PdZn (R-3m), (11-20) surface, 4.2 Å film | LDA | surface formation energy: 1.73 J/m²
W, (110) surface, 6.7 Å film | SevenNet-0 (machine-learned potential) | surface formation energy: 4.14 J/m² [experiment: W (Im-3m): mean surface energy = 2.9 J/m²]
monoclinic AuCoC2Se2 (Pc), (010) surface, 16.9 Å film | PBE | surface formation energy: 0.13 J/m²
monoclinic Co2VTiSi2 (P2_1/m), (010) surface, 5.5 Å film | PET-OMat-S (machine-learned potential) | surface formation energy: 2.61 J/m²
CuPt-ordered GaInAs2 (R3m), (11-20) surface, 4.2 Å film | PBE+D3 (remark: doubtful: it includes the strain energy of another functional's geometry) | surface formation energy: 0.53 J/m²
tetragonal NiCoFe (I4mm), (100) surface, 4.9 Å film | WC (remark: doubtful: it includes the strain energy of another functional's geometry) | surface formation energy: 3.12 J/m²
orthorhombic NiPtGeSi (Pmc2_1), (010) surface, 5.9 Å film | MACE-MPA-0 (machine-learned potential) | surface formation energy: 1.45 J/m²
cubic CdAgSb (F-43m), (110) surface, 6.9 Å film | PBE (remark: doubtful: it includes the strain energy of another functional's geometry) | surface formation energy: 0.47 J/m²
trigonal BiSnCuAu (P3m1), (11-20) surface, 6.5 Å film | PBEsol | surface formation energy: 0.74 J/m²
orthorhombic PtRhO4 (Cmmm), (010) surface, 12.8 Å film | PBEsol | surface formation energy: 1.08 J/m²
orthorhombic Pd5PtSi3 (Amm2), (010) surface, 22.2 Å film | r2SCAN | surface formation energy: 1.55 J/m²
nickeline (NiAs) (P6_3/mmc), (11-20) surface, 7.3 Å film | r2SCAN | surface formation energy: 1.04 J/m²
MgPt2Al (P21), (001) surface, 5.0 Å film | r2SCAN | surface formation energy: 1.31 J/m²
alpha-AlAgO2, (11-20) surface, 8.6 Å film | PBEsol | surface formation energy: 1.35 J/m²
hexagonal NbP (P-6m2), (11-20) surface, 9.9 Å film | MS2 (remark: doubtful: it includes the strain energy of another functional's geometry) | surface formation energy: 2.58 J/m²
MoReNi4 (C2/m), (100) surface, 15.3 Å film | PET-OMat-S (machine-learned potential) | surface formation energy: 2.43 J/m²